{"compound": "Co5Ga3Sn2", "space_group": "No. 11", "system": "neutral Sn vacancy (8-fold site), 40-atom host supercell", "method": "DFT (r2SCAN)", "remark": "doubtful: the cells may be in different spin or electronic states, so their differences needn't come from the stated change", "mean density of states in a window of roughly ±0.4 eV centred on EF [states/eV per atom]": 0.643, "total spin magnetic moment of the cell [μ_B]": 21.19}
{"compound": "Ti2CuAl", "space_group": "No. 156", "system": "Si on the Al site (next to 6 Al, 3 Cu and 3 Ti), substituted fraction x = 1/8", "method": "DFT (PBEsol)", "mean density of states in a window of roughly ±0.4 eV centred on EF [states/eV per atom]": 0.955}
{"compound": "Mn2Ni4Zn3", "space_group": "C2/m", "method": "DFT (PBEsol)", "shortest interatomic distance [Å]": 2.470}
{"compound": "FeMnNi3", "space_group": "No. 44", "method": "DFT (r2SCAN)", "remark": "doubtful: it relaxed to a cell whose proportions differ from the given one's by over 8%", "net magnetic moment μ [μB/atom]": 1.75}
{"compound": "Sn3GeRuP4", "space_group": "P1", "method": "PET-OMat-S (machine-learned potential)", "atomic volume [Å³ per atom]": 21.5}
{"compound": "AgAl6", "space_group": "R-3m", "system": "(11-20) surface, 4.3 Å film", "method": "DFT (PBEsol)", "mean density of states in a window of roughly ±0.2 eV centred on EF [states/eV per atom]": 0.476}
{"compound": "(100)-oriented Zr2Mo3Ge4 surface", "space_group": "No. 14", "system": "12.8 Å thick film", "method": "hybrid DFT (HSE06)", "mean density of states in a window of roughly ±0.2 eV centred on EF [states/eV per atom]": 0.483}
{"compound": "Hf3Rh2NiInAl2", "space_group": "No. 8", "system": "neutral Al vacancy, 27-atom host supercell", "method": "DFT (PBEsol)", "mean density of states in a window of roughly ±0.4 eV centred on EF [states/eV per atom]": 0.540}
{"compound": "CaHf4S8", "space_group": "No. 166", "system": "neutral Hf vacancy (site 1 of 2), 26-atom host supercell", "method": "DFT (r2SCAN)", "mean outward NN displacement Δr around the defect [Å]": -0.020, "largest host-atom relaxation distance [Å]": 0.238}
{"compound": "TaNbO5", "space_group": "No. 8", "method": "hybrid DFT (HSE06)", "computed bandgap [eV]": 4.39}
{"compound": "(010)-oriented Sr2GeNAs surface", "space_group": "No. 11", "system": "3.9 Å thick film", "method": "hybrid DFT (HSE06)", "conduction band minimum below the vacuum level [eV]": 2.53}
{"compound": "iron tetraphosphide (FeP4)", "space_group": "No. 20", "system": "(110) facet, 8.9 Å thick film", "method": "PET-OMat-S (machine-learned potential)", "surface energy [J/m^2]": 1.17}